## Ag₅In₂O₆ [P-31m]
DFT-r2SCAN results
resistivity–mean free path product along the worst axis: 32.5 ×10⁻¹⁶ Ω m²

## Sr₃MnTiO₇ [I4mm]
DFT-HSE06 results
calculated band gap: 2.00 eV

## BaZnAl [P-6m2]
DFT-r2SCAN results
resistivity–mean free path product along the worst axis: 58.8 ×10⁻¹⁶ Ω m²
degree of spin polarization of the current: -9 %

## UNI [P4/nmm]
r2SCAN+rVV10 results
small-sphere absorption in water over the 400–700 nm range: 5.1 μm²/μm³
small-sphere absorption in water over the 700–1350 nm range: 6.0 μm²/μm³

## C₈H₇N₃OS [P2₁/c]
r2SCAN+rVV10 results
average atomic basin volume of carbon from Bader analysis: 9.0 Å^3
average atomic basin volume of hydrogen from Bader analysis: 6.6 Å^3
average atomic basin volume of oxygen from Bader analysis: 16.5 Å^3
average atomic basin volume of nitrogen from Bader analysis: 13.6 Å^3
average atomic basin volume of sulfur from Bader analysis: 21.3 Å^3

## TiCrMnAl [F-43m]
DFT-r2SCAN results
Ti 3d orbital occupancy per atom: 3.0
Ti 3d-band center vs. EF (occupied states): -1.58 eV
Cr 3d orbital occupancy per atom: 5.1
Cr 3d-band center vs. EF (occupied states): -2.02 eV
Mn 3d orbital occupancy per atom: 5.9
Mn 3d-band center vs. EF (occupied states): -1.85 eV

## CaBiTaO₅ [Pbca]
DFT-r2SCAN results
dNN(Ta–O): 1.88 angstrom
dNN(Bi–O): 2.14 angstrom
dNN(Ca–O): 2.29 angstrom

## Cu3ZrSe4 [P-43m]
DFT-r2SCAN results
reflectivity for light of wavelength 450 nm: 26 %
reflectivity for light of wavelength 550 nm: 18 %
reflectivity for light of wavelength 633 nm: 17 %
reflectivity for light of wavelength 650 nm: 17 %

## ErFe₂B₂ [I4/mmm]
DFT-r2SCAN results
C11: 288 GPa
C12: 218 GPa
C13: 101 GPa
C33: 203 GPa
C44: 142 GPa
C66: 196 GPa

## RaGdAgTe₃ [Cmcm]
r2SCAN+rVV10 results
m*h,a: 0.27 m0
effective hole mass along the crystallographic c axis: 0.77 m0
effective mass of holes in the b direction: 0.86 m0

## SrAuIn [Pnma]
DFT-r2SCAN results
bulk modulus B0: 55 GPa

## ScSbO₄ [I4₁md]
DFT-r2SCAN results
V/N: 11.8 Å^3/atom

## Pd₆Sb₂As [P-62m]
DFT-r2SCAN results
unscreened plasma energy of the conduction electrons: 5.04 eV
lowest bare plasma energy over all polarisations: 4.54 eV
position of the lowest plasmon resonance: 17.83 eV
Q_LSP (−ε′/ε″) at 633 nm: 0.29
absorptance averaged over the solar spectrum in the opaque limit: 40 %
visible light transmittance of a 10 nm film: 30 %

## SrAu₂Zn₂ [I4/mmm]
DFT-r2SCAN results
reflectance trough wavelength: 570 nm
reflectance at the dip: 68 %

## Sc3Se4 [C2/m]
DFT-r2SCAN results
reflectivity for light of wavelength 450 nm: 31 %
reflectivity for light of wavelength 550 nm: 25 %
reflectivity for light of wavelength 633 nm: 19 %
reflectivity for light of wavelength 650 nm: 18 %

## NiCo₂RhO₆ [R3]
DFT-HSE06 results
calculated band gap: 0.30 eV